Simulation summary

Q: What does r²SCAN give for CsBiF4 (Cmcm)?
A: The number of electrons in occupied 5p states per Cs atom is 6.0, the band center ε_5p − E_VBM of occupied Cs states is -6.56 eV, the number of electrons in occupied 6s states per Bi atom is 1.8, the band center ε_6s − E_VBM of occupied Bi states is -7.88 eV, the number of electrons in occupied 6p states per Bi atom is 1.0 and the band center ε_6p − E_VBM of occupied Bi states is -4.64 eV.

Q: What does r²SCAN give for NdGa2Al2 (I4/mmm)?
A: The number of electrons in occupied 5d states per Nd atom is 2.3, the centroid of the occupied Nd 5d PDOS (EF = 0) is -2.47 eV, the number of electrons in occupied 4s states per Ga atom is 1.0, the centroid of the occupied Ga 4s PDOS (EF = 0) is -7.18 eV, the number of electrons in occupied 4p states per Ga atom is 2.3 and the centroid of the occupied Ga 4p PDOS (EF = 0) is -3.54 eV.

Q: What does r2SCAN+rVV10 give for monoclinic C18H16N4Pt (C2/c)?
A: The number of electrons in occupied 2p states per N atom is 3.6, the band center ε_2p − E_VBM of occupied N states is -3.25 eV, the number of electrons in occupied 1s states per H atom is 0.7, the band center ε_1s − E_VBM of occupied H states is -5.26 eV, the number of electrons in occupied 5d states per Pt atom is 8.3 and the band center ε_5d − E_VBM of occupied Pt states is -2.56 eV.

Q: What does r²SCAN give for orthorhombic AgNiSbS3 (P212121)?
A: The number of electrons in occupied 4d states per Ag atom is 9.8, the band center ε_4d − E_VBM of occupied Ag states is -3.54 eV, the number of electrons in occupied 3d states per Ni atom is 8.7, the band center ε_3d − E_VBM of occupied Ni states is -1.49 eV, the number of electrons in occupied 5s states per Sb atom is 1.8 and the band center ε_5s − E_VBM of occupied Sb states is -8.72 eV.

Task: estimate the r²SCAN result for cubic TiNiCuIn (F-43m).
Answer: number of electrons in occupied 5s states per In atom 1.2, centroid of the occupied In 5s PDOS (EF = 0) -6.83 eV, number of electrons in occupied 5p states per In atom 2.9 and centroid of the occupied In 5p PDOS (EF = 0) -3.32 eV

Task: estimate the r2SCAN+U result for orthorhombic Na5CoF8 (Cmmm).
Answer: number of electrons in occupied 3d states per Co atom 6.6, band center ε_3d − E_VBM of occupied Co states -4.20 eV, number of electrons in occupied 2p states per F atom 5.8 and band center ε_2p − E_VBM of occupied F states -1.57 eV

Q: What does r²SCAN give for rhombohedral Ba2Pd6SiSb (R-3m)?
A: The number of electrons in occupied 5s states per Sb atom is 1.5, the centroid of the occupied Sb 5s PDOS (EF = 0) is -10.49 eV, the number of electrons in occupied 5p states per Sb atom is 3.8 and the centroid of the occupied Sb 5p PDOS (EF = 0) is -3.52 eV.

Q: What does r2SCAN+U give for triclinic FeTi4(PO4)6 (P-1)?
A: The number of electrons in occupied 2p states per O atom is 5.0 and the band center ε_2p − E_VBM of occupied O states is -3.81 eV.

Task: estimate the r²SCAN result for monoclinic ordered MgIn0.5Ga1.5 (C2/c).
Answer: number of electrons in occupied 4p states per Ga atom 2.3 and centroid of the occupied Ga 4p PDOS (EF = 0) -3.60 eV

Task: estimate the r²SCAN result for CuAg2 (P4/nmm).
Answer: number of electrons in occupied 3d states per Cu atom 9.8, centroid of the occupied Cu 3d PDOS (EF = 0) -2.78 eV, number of electrons in occupied 4d states per Ag atom 9.9 and centroid of the occupied Ag 4d PDOS (EF = 0) -4.87 eV

Task: estimate the r²SCAN result for tetragonal Mg2Ta2FeCoIr2 (P-4m2).
Answer: number of electrons in occupied 5d states per Ta atom 4.1, centroid of the occupied Ta 5d PDOS (EF = 0) -2.99 eV, number of electrons in occupied 3d states per Fe atom 7.0, centroid of the occupied Fe 3d PDOS (EF = 0) -1.65 eV, number of electrons in occupied 3d states per Co atom 7.9 and centroid of the occupied Co 3d PDOS (EF = 0) -2.10 eV

Task: estimate the r²SCAN result for Ni3Ir (Pnma).
Answer: number of electrons in occupied 3d states per Ni atom 8.8, centroid of the occupied Ni 3d PDOS (EF = 0) -2.24 eV, number of electrons in occupied 5d states per Ir atom 8.0 and centroid of the occupied Ir 5d PDOS (EF = 0) -3.77 eV

Q: What does r²SCAN give for Pd5Sn3 (Cmmm)?
A: The number of electrons in occupied 4d states per Pd atom is 9.4, the centroid of the occupied Pd 4d PDOS (EF = 0) is -3.28 eV, the number of electrons in occupied 5s states per Sn atom is 1.4, the centroid of the occupied Sn 5s PDOS (EF = 0) is -8.13 eV, the number of electrons in occupied 5p states per Sn atom is 2.6 and the centroid of the occupied Sn 5p PDOS (EF = 0) is -4.04 eV.

Q: What does r2SCAN+U give for Cs3SrPu2O9 (Cm)?
A: The number of electrons in occupied 2p states per O atom is 4.7 and the band center ε_2p − E_VBM of occupied O states is -2.33 eV.

Task: estimate the r²SCAN result for monoclinic MgSi (P21/m).
Answer: number of electrons in occupied 3p states per Si atom 3.6 and centroid of the occupied Si 3p PDOS (EF = 0) -3.47 eV

Q: What does r²SCAN give for tetragonal Fe2Ni9Ga (P4/mmm)?
A: The number of electrons in occupied 4p states per Ga atom is 2.6 and the centroid of the occupied Ga 4p PDOS (EF = 0) is -4.42 eV.